Simulation summary

Within r²SCAN, Co5Si (space group C2/m) is found to have an E_f of -0.1 eV per atom.
Rb3Tl2I5 (space group C2/m) was studied in r²SCAN+rVV10 shifted to the HSE06 gap, where its direct absorption onset at α = 1 μm⁻¹ equals 3.83 eV, its computed absorption onset energy minus bandgap equals 0.02 eV, its direct absorption onset at α = 10 μm⁻¹ equals 4.30 eV, its direct absorption coefficient at 589 nm equals 0.00 per μm and its ideal solar cell efficiency η (thickness L = 0.5 μm, direct absorption) equals 0.2 %.
Within r²SCAN, ThFe2Al10 (space group Cmcm) is found to have a magnetic moment per atom of 0.0 μB per atom.
Sc3Ta2WC6 (space group C2/m) was studied in r²SCAN, where its elastic constant C11 equals 527 GPa, its elastic constant C12 equals 121 GPa, its elastic constant C13 equals 124 GPa, its elastic constant C22 equals 527 GPa, its elastic constant C23 equals 125 GPa and its elastic constant C33 equals 491 GPa.